First-principles data

| Formula | System | Functional | Remark | Shortest Co–Co bond length [Å] | max. Co-Co bond distance [Å] | Co–O(ads) bond length [Å] |
|---|---|---|---|---|---|---|
| bare Co(0001) surface | surface Co atom (bonded to 9 Co, and to O of the adsorbate; 0.1 Å above the adsorbate-free surface's top heavy atom; one of 2 alike) beside the adsorbed product of the step OH* → O* + H* (earlier: OH is adsorbed alone), coverage 1.19 per nm² | r²SCAN+rVV10 | the product may have lower forms | 2.42 | 2.56 | 1.85 |